First-principles data

r²SCAN predicts that a neutral Ta(Ni) center in tetragonal TaCo2Ni [P4/mmm] (32-atom cell, μi = μi(pure element)) has an energy of formation of 2.05 eV.

PET-MAD-S 1.6 (machine-learned potential) gives a neutral V(Pt) center (site 5 of 5) in trigonal Pt5SSe8Te [P3m1] (45-atom cell, μi = μi(pure element)) (remark: doubtful: it includes the strain energy of another functional's geometry) an energy of formation of 2.67 eV.

PET-OMat-S (machine-learned potential) gives a neutral H(i) center in monoclinic Sb3O4Cl [P2/c] (32-atom cell, μi = μi(pure element)) an energy of formation of 0.42 eV.

PET-OMat-S (machine-learned potential) gives a neutral C vacancy (site 2 of 3) in Zr4V2C3N3 [P3m1] (36-atom cell, from the pure elements) an energy of formation of 1.18 eV.

r²SCAN gives a neutral Fe(Pt) center in orthorhombic Fe3Co2PtNi6 [Pmm2] (48-atom cell, μi = μi(pure element)) an energy of formation of 0.67 eV.

r²SCAN+rVV10 predicts that a neutral W(V) center (site 2 of 3) in tetragonal V5W11 [P4/mmm] (supercell of 32 atoms, under tungsten-rich conditions) has an energy of formation of -0.16 eV.

SevenNet-l3i5 (machine-learned potential) gives a neutral Sn-on-Ga antisite in ZnGaSnSb3 [Imm2] (30-atom cell, from the pure elements) an energy of formation of 0.35 eV.

r²SCAN predicts that a neutral V(In) center in monoclinic KInP [C2/m] (36-atom cell, μi = μi(pure element)) has an energy of formation of 2.74 eV.

HSE06 gives a neutral Al-on-In antisite (site 2 of 2) in In3AlSb4 [Amm2] (32-atom cell, from the pure elements) (remark: doubtful: it includes the strain energy of another functional's geometry) an energy of formation of -0.06 eV.

HSE06 predicts that a neutral V(Nb) center (next to 8 Nb) in cubic ordered Ta0.4375Nb0.5625 [Pm-3m] (supercell of 32 atoms, under niobium-rich conditions) (remark: doubtful: it includes the strain energy of another functional's geometry) has an energy of formation of 2.46 eV.

PET-OMat-S (machine-learned potential) predicts that a neutral Se vacancy (site 1 of 3) in Mg3Zn5S5Se3 [P3m1] (64-atom cell, from the pure elements) has an energy of formation of 3.38 eV.

LDA gives a neutral V(O) center (site 3 of 3) in monoclinic La3InO3 [C2/m] (28-atom cell, μi = μi(pure element)) (remark: doubtful: it includes the strain energy of another functional's geometry) an energy of formation of 6.39 eV.

r²SCAN predicts that a neutral O vacancy (site 3 of 4) in BaPbZr2O6 [Cm] (30-atom cell, from the pure elements) has an energy of formation of 5.37 eV.

HSE06+D3(BJ) gives a neutral V(S) center (3-fold site) in trigonal Bi2Sb4S2Te7 [P3m1] (45-atom cell, μi = μi(pure element)) (remark: doubtful: it includes the strain energy of another functional's geometry) an energy of formation of 1.77 eV.

LDA predicts that a neutral V(Sb) center (6-fold site) in rhombohedral Sb3Te2 [R-3m] (supercell of 65 atoms, under tellurium-rich conditions) (remark: doubtful: it includes the strain energy of another functional's geometry) has an energy of formation of 2.21 eV.

PBEsol predicts that a neutral Cu vacancy in Pt7Cu2 [P-31m] (27-atom cell, Pt-rich) has an energy of formation of 1.04 eV.